DFT results

one H2 molecule on free-standing graphene with a ten-atom hole (two fused rings) whose 8 rim atoms each carry one H, in its physisorption well
functional: r2SCAN+rVV10
distance dCM along the surface normal from the sheet's mid-plane to the centre of mass: 1.96 Å
radial distance of the mass center from the surface normal through the defect center: 0.17 Å
acute angle between the molecular axis and the sheet normal: 79 °
net Bader charge on the molecule: 0.00 e
d_min(H···H), molecule to sheet: 2.66 Å
minimum molecule–sheet distance d(H_mol–C_sheet): 3.37 Å

one HF molecule on an unsupported monolayer of h-BN perforated by an N-centred four-atom vacancy cluster with 6 singly H-capped rim atoms, TS geometry for crossing the membrane
functional: r2SCAN+rVV10
distance dCM along the surface normal from the sheet's mid-plane to the centre of mass: 0.41 Å
radial distance of the mass center from the surface normal through the defect center: 0.24 Å
acute angle between the line from the molecule's F to its H and the sheet's normal: 89 degrees
net Bader charge on the molecule: -0.10 e
minimum molecule–sheet distance d(H_mol–N_sheet): 1.53 Å
F–H bond length of the molecule: 1.001 Å